Simulation summary

transition-state theory on r2SCAN+rVV10 predicts that the reaction Hf(NMe2)4 → HfC8H24N4(H)* (in which the surface's O-H bond parts, with what it took from the surface in brackets; Hf(NMe2)4 = tetrakis(dimethylamido)hafnium) at a full inhibitor layer of 1-octanethiol (bound by OctSH + OH* → C8H17S* + H2O; 4.2 per nm²) on a-HfO2 (6.7 OH/nm²) (1.19 nm² supercell, gas pressure 10 Pa) (remark: not checked against measurements; from a constrained structure, not a true saddle; one patch of a glass that a learned potential made; with estimated vibrations) has a log10 of the prefactor of the reaction from the adsorbed state in s⁻¹ (250 °C) of 9.9 and a log10 of the rate constant of the reaction from the adsorbed state in s⁻¹ (250 °C) of -26.3.